Computed values

| formula | system | functional | expectation value of S² (1.3 Å apart) | expectation value of S² (1.4 Å apart) | expectation value of S² (1.5 Å apart) | expectation value of S² (1.6 Å apart) | expectation value of S² (1.8 Å apart) | expectation value of S² (2 Å apart) |
|---|---|---|---|---|---|---|---|---|
| two-atom system of uncharged Kr and Sb in free space | for the lowest-energy unrestricted determinant found | scalar-relativistic r2SCAN | 0.76 | 0.76 | 0.76 | 0.76 | 0.76 | 0.76 |